Calculations on NbMoS4 (Pmma) (at p = 2 GPa) with PBE+rVV10L (remark: doubtful) yield a density of states N(E) averaged over approximately E_F ± 0.4 eV of 0.449 states/eV per atom.
Calculations on CoNi4Si10 (I4/mmm) with DFT (r2SCAN) yield a density of states N(E) averaged over approximately E_F ± 0.4 eV of 0.196 states/eV per atom.
With DFT (r2SCAN), we obtain for MoSi3C4 (P3m1) (remark: doubtful: the average over energy may be far from the value at the Fermi level itself, and can even change the other way) a density of states N(E) averaged over approximately E_F ± 0.4 eV of 0.213 states/eV per atom.
With DFT (r2SCAN), we obtain for Ti2Ni2Cu2Al9 (P3m1) (sheared by +1.12% between the [0001] and [11-20] axes) a density of states N(E) averaged over approximately E_F ± 0.4 eV of 0.446 states/eV per atom, an elastic strain energy of 0.412 meV/atom and a shear stress τ of 0.762 GPa.
With DFT (PBE), we obtain for V2TaNbO8 (Imm2) (no spin) a density of states N(E) averaged over approximately E_F ± 0.4 eV of 0.552 states/eV per atom.
With DFT (r2SCAN), we obtain for LaIr3 (R-3m) a density of states N(E) averaged over approximately E_F ± 0.4 eV of 0.821 states/eV per atom.
With optB88-vdW, we obtain for ordered Sb2Te0.5Se0.5 (P-3m1) (remark: doubtful) a density of states N(E) averaged over approximately E_F ± 0.4 eV of 0.437 states/eV per atom.
With DFT (r2SCAN), we obtain for ordered Nb0.75Ta0.25O2 (Cmmm) (constrained to the Nb3VO8 lattice) a density of states N(E) averaged over approximately E_F ± 0.4 eV of 0.331 states/eV per atom.